* La-Sc-Al compound LaSc5Al4 in #123: DFT-HSE06 near-Fermi-level density of states (DOS, window half-width ≈ 0.4 eV) 0.479 states/eV per atom
* Ni-Ag-Cu compound NiAg2Cu5 in #160, Li at the Cu position (site 2 of 5), 20% Li doping: DFT-r2SCAN near-Fermi-level density of states (DOS, window half-width ≈ 0.4 eV) 0.408 states/eV per atom, near-EF spin polarization -22.52 %, cell spin magnetic moment 0.290 μB, highest spin moment of any atom 0.383 μB
* LaRhBN in #129, Y at the La position, 1 of 8 replaced: DFT-HSE06 near-Fermi-level density of states (DOS, window half-width ≈ 0.4 eV) 0.136 states/eV per atom
* TaFe2Ni9 in P4/mmm: r2SCAN+rVV10 near-Fermi-level density of states (DOS, window half-width ≈ 0.4 eV) 0.547 states/eV per atom, near-EF spin polarization -50.27 %, highest spin moment of any atom 3.306 μB
* Y2RhAl8 in P4/mmm, Zn substituting for Al (site 3 of 3), 6.25% Zn: optPBE-vdW near-Fermi-level density of states (DOS, window half-width ≈ 0.4 eV) 0.306 states/eV per atom
* LuNbSi (lutetium niobium silicide) in #129: HSE03 near-Fermi-level density of states (DOS, window half-width ≈ 0.4 eV) 0.656 states/eV per atom
* Sr-Zn-Bi compound Sr8ZnBi5 in #82: HSE03 near-Fermi-level density of states (DOS, window half-width ≈ 0.4 eV) 0.366 states/eV per atom
* SrPd2Bi in R-3m: r2SCAN+SOC (remark: doubtful) near-Fermi-level density of states (DOS, window half-width ≈ 0.4 eV) 0.459 states/eV per atom
* Ni5InTe in P4/mmm, neutral Te vacancy, 28-atom cell: DFT-PBEsol near-Fermi-level density of states (DOS, window half-width ≈ 0.4 eV) 0.963 states/eV per atom
* Ba3Sc2ZrO9 (barium scandium zirconium oxide) in #164, Ti at the Sc position, 1 of 4 replaced: DFT-r2SCAN near-Fermi-level density of states (DOS, window half-width ≈ 0.4 eV) 0.530 states/eV per atom, near-EF spin polarization -54.26 %, cell spin magnetic moment 2.992 μB, highest spin moment of any atom 0.355 μB
* BaNi2Sn2O7 (barium nickel tin oxide) in #139: DFT-r2SCAN (remark: not the ground state) near-Fermi-level density of states (DOS, window half-width ≈ 0.4 eV) 0.002 states/eV per atom, highest spin moment of any atom 1.685 μB
* BaPd6Sb4 in P-6m2, neutral Sb-on-Pd antisite (11-fold site), 33-atom cell: HSE12 near-Fermi-level density of states (DOS, window half-width ≈ 0.4 eV) 0.311 states/eV per atom
* La2PtSi2 (lanthanum platinum silicide) in #12, neutral H in an interstitial position, 30-atom supercell: BEEF-vdW (remark: doubtful: the average over energy may be far from the value at the Fermi level itself, and can even change the other way) near-Fermi-level density of states (DOS, window half-width ≈ 0.4 eV) 0.617 states/eV per atom
* In4Ga2As3Sb3 in #6, neutral Sb-on-As antisite (site 3 of 3), 24-atom supercell: r2SCAN+SOC near-Fermi-level density of states (DOS, window half-width ≈ 0.4 eV) 0.043 states/eV per atom
* BaRh6Ge4 in P-6m2, neutral Rh vacancy (12-fold site), 33-atom cell: DFT-PBEsol near-Fermi-level density of states (DOS, window half-width ≈ 0.4 eV) 0.414 states/eV per atom
* Rh-In compound Rh5In7 in #107: DFT-HSE06 near-Fermi-level density of states (DOS, window half-width ≈ 0.4 eV) 0.446 states/eV per atom